Simulation summary

1. Zn4Hg2SeTe5 (#156), neutral missing tellurium atom (site 2 of 5), 48-atom cell, from the pure elements: r²SCAN formation enthalpy 1.56 eV
2. W4VSi10 (#69), neutral missing silicon atom (next to 5 Si, 1 V and 4 W), 45-atom cell, from the pure elements: rev-vdW-DF2 (remark: doubtful: it includes the strain energy of another functional's geometry) formation enthalpy 2.65 eV
3. In2ZnLaMg (#119), neutral missing zinc atom, 25-atom cell, from the pure elements: PBEsol formation enthalpy 1.34 eV
4. ordered LaPtSb0.5P0.5 (#156), neutral phosphorus on the platinum site (next to 3 Sb), 24-atom cell, from the pure elements: r²SCAN formation enthalpy 1.91 eV
5. Pd2PtY3Mg3 (#157), neutral missing yttrium atom, 54-atom cell, from the pure elements: PBEsol formation enthalpy 2.65 eV
6. Al2HfSc9 (#123), neutral missing aluminum atom, 24-atom cell, from the pure elements: PET-OMat-S (machine-learned potential) formation enthalpy 2.96 eV
7. Al3Cu2RhHf3 (#157), neutral aluminum on the copper site, 54-atom cell, from the pure elements: MACE-MPA-0 (machine-learned potential) formation enthalpy -0.05 eV
8. VHfBr6 (#162), neutral lithium at an interstitial site, 24-atom cell, from the pure elements: vdW-DF-C09 formation enthalpy -1.64 eV
9. ordered Sc0.5In0.375Al0.125N (#6), neutral aluminum on the indium site (site 2 of 3), 32-atom cell, from the pure elements: HSE06 (remark: doubtful: it includes the strain energy of another functional's geometry) formation enthalpy -2.30 eV
10. Mo13W2 (#2), neutral missing tungsten atom, 30-atom cell, Mo-rich: PET-OMAD-S (machine-learned potential) formation enthalpy 3.08 eV
11. In6P2AsSb3 (#6), neutral missing antimony atom (site 3 of 3), 24-atom cell, from the pure elements: LDA (remark: doubtful: it includes the strain energy of another functional's geometry) formation enthalpy 2.18 eV
12. ordered HfS0.25Se1.5Te0.25 (#8), neutral missing hafnium atom (next to 2 S, 2 Se and 2 Te), 36-atom cell, from the pure elements: rVV10 formation enthalpy 5.29 eV
13. Sn3HfO8 (#8), neutral oxygen self-interstitial, 36-atom cell, from the pure elements: r2SCAN+D3(BJ)-ATM formation enthalpy 1.39 eV
14. fcc nickel, neutral single vacancy, 27-atom cell, from the pure elements: PET-OMat-S (machine-learned potential) formation enthalpy 1.57 eV [expt.: Ni (fcc, Fm-3m): vacancy formation energy 1.63 eV (quenching)]
15. AgY3Ca3S8 (#166), neutral missing yttrium atom, 30-atom cell, from the pure elements: PBEsol formation enthalpy 5.54 eV
16. PbCoIrO6 (#149), neutral oxygen self-interstitial, 27-atom cell, from the pure elements: PBEsol (remark: doubtful) formation enthalpy 1.19 eV
17. Sn3Si4C3 (P1), neutral C vacancy (site 3 of 3), 30-atom cell, from the pure elements: r²SCAN formation enthalpy -2.09 eV
18. Zn9Mg2Sr (#12), neutral missing zinc atom (site 2 of 3), 36-atom cell, from the pure elements: r²SCAN formation enthalpy 0.39 eV
19. ordered Zr0.25Ti0.75Te2, neutral zirconium on the titanium site in a sheet, 36-atom cell, from the pure elements: PET-OMat-S (machine-learned potential) formation enthalpy -0.51 eV
20. Sc8As4S3 (#12), neutral arsenic on the sulfur site (site 1 of 2), 30-atom cell, from the pure elements: r²SCAN formation enthalpy 1.13 eV
21. LaRuPd2Al4 (R-3m), neutral Al-on-La antisite, 32-atom cell, from the pure elements: r2SCAN+SOC (remark: doubtful: it includes the strain energy of another functional's geometry) formation enthalpy 3.31 eV
22. LiRuO3 (C2/m), neutral Ru-on-Li antisite, 30-atom cell, from the pure elements: PBEsol formation enthalpy 2.52 eV
23. Ba3SiCl2 (Immm), neutral Cl vacancy, 30-atom cell, from the pure elements: PET-OMat-S (machine-learned potential) formation enthalpy 4.42 eV
24. Pt2Rh (#139), neutral hydrogen at an interstitial site, 27-atom cell, Pt-rich: PET-OMAD-S (machine-learned potential) formation enthalpy 0.54 eV